CoSi2(001)/Pca2_1-Hf0.5Zr0.5O2(001)/CoSi2(001) junction in short circuit with Si termination of both electrodes, 8 cation planes thick, ordered alloy, fluorite-type CoSi2 strained to fit the film, abrupt single-domain model, polarization counted from cubic fluorite, with 1/2 O removed and 1/2 F added for each outermost cation at its top interface, at the top electrode; PBEsol on r2SCAN+rVV10 geometries (remark: the same calculation in r2SCAN+rVV10 missed its lab check; the electrode is strained by up to 5.1%; includes any change in the interface's bonding); Φn(P away from electrode) − Φn(P toward electrode) -0.62 eV
Al2SbAs in P-4m2, interstitial F, an ordered alloy, with the pure elements as reservoirs; r2SCAN+rVV10 with HSE06 band edges (remark: a lower state may be missing; not checked against measurements); formation energy with the Fermi level at midgap -3.39 eV; preferred defect charge q with the electron chemical potential at mid-gap -1 e